Q: What does r2SCAN on r2SCAN+rVV10 geometries give for a surface Hf atom (bonded to 7 O, and to Cl of the adsorbate; 3.3 Å below the adsorbate-free surface's top heavy atom) beside intact adsorbed SiMeCl3 on non-crystalline HfO2 carrying 6.7 OH per nm² of surface (θ = 0.84 nm⁻²) (remark: one small patch, and a learned potential made the glass; at best metastable, as a reacted form is lower; a bond of the surface opens)?
A: The Bader charge of Hf (ground state) is 2.64 e and the Bader charge of Hf (with the core hole, counting its charge) is 2.77 e.